Computed values

HSE06 with spin-orbit coupling where it matters, over all directions gives wurtzite-derived orthorhombic zinc tin nitride (Pna2₁, #33) a conduction-band effective mass of 0.13 mₑ.
DFT (PBEsol) predicts that Sc2Zr3N4 (P-3m1) has an E_form of -1.80 eV per atom.
r2SCAN meta-GGA predicts that a tungsten aluminum boride MAB phase(170) slab has a workfunction of 4.43 eV.
r2SCAN, with independent particles gives orthorhombic ScPtGa (Pnma, #62) an imaginary part of the film's refractive index at 365 nm of 2.38 and a film n at 365 nm of 2.70.
r2SCAN meta-GGA gives CaNiGa2 (Cmcm) an electrical resistivity of a square nanowire 8 nm wide at 300 K (r2SCAN, with any SOC correction) of 22.6 micro-ohm cm, a Drude scattering time τ at 300 K of 10.9 fs, a ρ_ph(77 K) from Ziman's formula (r2SCAN, with any SOC correction) of 3.00 micro-ohm cm, a plasma energy ħω_p (r2SCAN) of 5.03 eV, a phonon-limited TCR at 300 K (r2SCAN, including any SOC correction) of 0.357 % per K and a resistivity along the most resistive direction divided by that along the least resistive (r²SCAN, any spin-orbit correction included) of 2.53.
r2SCAN meta-GGA gives Ti3PdAl4 (P4/mmm) an rms Fermi velocity of 3.92 10⁵ m/s, a plasma frequency ω_p along a of 4.04 eV, a plasma frequency along the b axis of 4.04 eV and a c-axis plasma energy ħω_p of 3.70 eV.
r2SCAN, of the electrons alone, at long wavelengths predicts that Y9AlGe3S21 (R3) has a birefringence of 0.047 and a n of 2.577.
r2SCAN meta-GGA predicts that monoclinic MgCd₂Te₃ (Cc, #9) has a r2SCAN λ_ep at a hole doping of 0.1 h⁺/atom of 0.33, an Allen–Dynes log-average phonon frequency (0.1 holes/atom, r2SCAN) of 5.4 meV, an anisotropic T_c at a doping of 0.1 holes per atom (r2SCAN) of 0.0 K and a superconducting critical temperature T_c at a hole concentration of 0.1 per atom in r2SCAN of 0.0 K.
r2SCAN meta-GGA gives the (201) surface of Mg2Ge2AsP3 (C2) a surface formation energy of 0.84 J/m^2.
a fit to the RPA's screening (on r2SCAN's bands) gives Cu2InAlSeS3 (P1) a range-separation parameter μ of 1.25 Å⁻¹.
HSE06 hybrid DFT gives orthorhombic La₂SbS₅ (Pbam, #55) a calculated smallest valence-to-conduction band separation at the same k-point of 0.85 eV, a mass per unit volume of 5.10 g/cm^3 and a decomposition energy ΔE_d (compound minus competing phases) of 29 meV per atom.
r2SCAN+U predicts that monoclinic CaTiF₅ (C2/c, #15) (remark: without LO-TO splitting) has an ω_max(Γ) of 597 cm-1.